DFT results

crystal, space group, case, functional, maximum first-shell bond length around niobium [angstrom], ε_⊥ (normal to the (001) plane) [%]
NbTa3O10, "Pm, monoclinic", -1.6% biaxial strain in the (001) plane, DFT-LDA, 2.234, 1.290